Formula & Space group & Case & Functional & Remark & Chromium-53 nuclear quadrupole coupling constant (NQCC) [MHz] \\
\hline
zinc blende SiGe & - & Cr-on-Si substitution, an ordered alloy, charge -1, spin 3/2, about C3v symmetry, nucleus: Cr with 4 Ge at 2.45 to 2.46 Å, part of the defect and with the most spin & r²SCAN on HSE06 geometries & not checked against measurements; may be spin-contaminated & 30.7 \\
monoclinic ZrO2 & P21/c & Cr on Zr's site, charge -2, spin 2, about C1 symmetry, nucleus: Cr with 4 O at 1.98 to 2.12 Å, part of the defect and with the most spin & r²SCAN on HSE06 geometries & not checked against measurements & -8.81 \\
tetragonal SrTiO3 & I4/mcm & Cr on Ti's site, charge -1, spin 3/2, about C1 symmetry, nucleus: Cr with 6 O at 1.97 to 1.99 Å, part of the defect and with the most spin & PBEsol on HSE06 geometries & not checked against measurements; some of the distortion may be the host's own; its structure isn't quite that of the measured centre & 0.65 \\